| formula | method | remark | migration barrier of the interstitial F [eV] |
|---|---|---|---|
| diffusion of F in bulk bcc Mo | RPBE | the same calculation in r2SCAN missed its lab check | 0.21 |